Li₂ScO₆Cl (space group R3̄) by HSE -> formation energy from the elements -1.10 eV atom⁻¹
Cu-Rh-Ti compound CuRh₄Ti₅ (space group P4/mmm) by PET-OMat-S (machine-learned potential) -> formation energy from the elements -0.60 eV atom⁻¹
PtAlPb (space group F-43m) by OFR2 -> formation energy from the elements -0.41 eV atom⁻¹
Y-Zn-Ga compound Y₂ZnGa₃ (space group P3m1) by HSE (remark: doubtful: it includes the strain energy of another functional's geometry) -> formation energy from the elements -0.69 eV atom⁻¹
ordered AuInSe₀.₅S₁.₅ (space group Cm) by SCAN (remark: doubtful: it includes the strain energy of another functional's geometry) -> formation energy from the elements -0.48 eV atom⁻¹
Ba6MgZnSe8 (space group R32) by HSE -> formation energy from the elements -1.95 eV atom⁻¹
V-Pt compound V₅Pt (space group Cmmm) by PET-OMat-S (machine-learned potential) -> formation energy from the elements -0.26 eV atom⁻¹
Pd-Ni-Ga compound PdNi₂Ga (space group P4/mmm) by MACE-MPA-0 (machine-learned potential) -> formation energy from the elements -0.32 eV atom⁻¹
RbCu₃SSe (space group P3m1) by PET-OMAD-S (machine-learned potential) -> formation energy from the elements -0.42 eV atom⁻¹
Sc₄As₃Te (space group Cmmm) by r²SCAN -> formation energy from the elements -1.57 eV atom⁻¹
NaBC (space group P6₃/mmc) by r²SCAN -> formation energy from the elements -0.17 eV atom⁻¹
Zr2MoSi6 (space group C222) by PET-OMat-S (machine-learned potential) -> formation energy from the elements -0.48 eV atom⁻¹
HfTaNbSi6 (space group P2) by r²SCAN -> formation energy from the elements -0.49 eV atom⁻¹
Sr₃As₂P (space group P6̄2m) by r²SCAN -> formation energy from the elements -1.29 eV atom⁻¹
OsAlCl6 (space group R-3m) by GGA-PBEsol (remark: not the ground state) -> formation energy from the elements -0.93 eV atom⁻¹
scandium hafnium nitride (ScHfN) (space group P6̄m2) by GGA-PBEsol -> formation energy from the elements -1.34 eV atom⁻¹
magnesium gallium selenide (space group I4̄2m) by r²SCAN -> formation energy from the elements -0.92 eV atom⁻¹
Y₃SiC (space group Pm3̄m) by HSE (remark: doubtful: it includes the strain energy of another functional's geometry) -> formation energy from the elements -0.59 eV atom⁻¹
strontium aluminum iron oxide (Sr₂AlFeO₆) (space group Fm3̄m) by WC (remark: not the ground state; doubtful: it includes the strain energy of another functional's geometry) -> formation energy from the elements -2.46 eV atom⁻¹
CaMg2Te3 (space group Immm) by HSE -> formation energy from the elements -1.23 eV atom⁻¹
Ga₃BN₄ (space group P4̄3m) by PBEsol+D4 -> formation energy from the elements -0.67 eV atom⁻¹
Mg₄P₂O (space group I4/mmm) by TPSS -> formation energy from the elements -1.29 eV atom⁻¹
zinc tin oxide (Zn₂Sn₃O₈) (space group C2/m) by GGA-PBEsol -> formation energy from the elements -1.57 eV atom⁻¹
Ga5As3Sb2 (space group R3m) by GGA-PBEsol -> formation energy from the elements -0.20 eV atom⁻¹
BaSrSnGe (space group Amm2) by MS-B86bl -> formation energy from the elements -0.66 eV atom⁻¹
aluminum monotelluride (space group R3̄m) by PET-OMat-S+D3(BJ) (machine-learned potential) -> formation energy from the elements -0.29 eV atom⁻¹
rubidium gold chloride (Rb₂AuCl) (space group R3̄m) by SevenNet-l3i5 (machine-learned potential) -> formation energy from the elements -1.12 eV atom⁻¹
potassium rubidium beryllium phosphide (KRb₃BeP₂) (space group R3m) by GGA-PBEsol -> formation energy from the elements -0.34 eV atom⁻¹
Zr2SiSb3 (space group P-4m2) by r²SCAN-L -> formation energy from the elements -0.57 eV atom⁻¹
cesium lithium aluminum hydride (Cs₂LiAlH₆) (space group P3̄m1) by GGA-PBEsol -> formation energy from the elements -0.33 eV atom⁻¹
Sn5Ge3Si2 (space group Cm) by GGA-PBEsol -> formation energy from the elements 0.07 eV atom⁻¹
Sc₄PS₃ (space group Pm3̄m) by LAK (remark: doubtful: it includes the strain energy of another functional's geometry) -> formation energy from the elements -1.95 eV atom⁻¹